Simulation summary

## the aqueous cleavage of the Ga-Sb bond of GaCl2(H2O)-SbH2 (a cluster model of GaSb) by water, 3 further explicit waters, in pure water, hydrolysis
ωB97M-V/SMD//B3LYP-D4 results
remark: this method missed its lab check; no saddle was found, so a constrained structure stands in for it; includes the metal's uptake of water; the metal may hold too few waters
relative free energy of TS2 at 25 °C (Ga-Sb cleavage, separated reactants taken as zero): 59.8 kJ mol⁻¹